crystal  symmetry  system  theory  remark  result
WTiO4  Cmmm, No. 65  +2.4% uniaxial strain along [001]  PET-OMat-S (machine-learned potential)  doubtful: it relaxed to a cell whose proportions differ from the given one's by over 8%  V/N 12 Å³/atom
Y3Si6N11  P4bm, No. 100  +1% uniaxial strain along [001]  MACE-MPA-0+D3(BJ) (machine-learned potential)  -  V/N 12 Å³/atom
calcite-type MnCO3  -  spins ferromagnetic  DFT-PBE  -  magnetic moment 1.0 μB/atom
Cs2CaV4O12  P4/mmm, No. 123  -  DFT (r2SCAN)  -  largest atomic spin magnetic moment 0.000 Bohr magnetons